Calculated properties

1. a free-standing (001) film of 6 cation layers cut from monoclinic (P21/c) Hf0.5Zr0.5O2, Hf and Zr in alternate planes, 2×1 cell, bare, doped with 1 Ba for Hf and 1 O vacancy per 53 Å² cell, dopants in the middle layers: r2SCAN on r2SCAN+rVV10 geometries (remark: not checked against measurements) Ba incorporation energy per Ba (rock-salt BaO in, monoclinic HfO2 out) 1.599 eV per Ba
2. isolated MgO(100) slab of 7 cation planes built from the B1 (Fm-3m) phase, 3×3 lateral cell (79 Å²), no adsorbates, 1 substitutional Ba at Mg sites, dopants in the film centre: LDA on r2SCAN+rVV10 geometries (remark: not checked against measurements) solution energy (taking up rock-salt BaO and giving off rock-salt MgO) 4.855 eV per Ba, unsigned change in vacuum-level step relative to the undoped film 0.00 eV